First-principles data

r²SCAN + dilute-defect thermodynamics gives an added Al atom in PtAl in P213, #198 (on a Pt site, having kicked out the Pt atom) (remark: not checked against measurements; a host atom left its site as it relaxed; may not be converged with the cell's size) an effective formation energy at low temperature (stoichiometric crystal) of 4.80 eV.